Computed values

When Pb2Cs2Br3I3 in Cmmm (+1.5% biaxial strain in the (010) plane) is calculated with PBEsol, the electron effective mass is 0.16 electron masses.

We ran AM05 on LiHNb2O6 in R3 and found that its electron effective mass is 1.74 electron masses.

When WSnCu2O6 in R-3 is calculated with LAK, the electron effective mass is 0.95 electron masses.

We ran r²SCAN on BaTeF6 in Fdd2 (+2% uniaxial strain along [010], other dimensions held) (remark: doubtful) and found that its electron effective mass is 3.79 electron masses.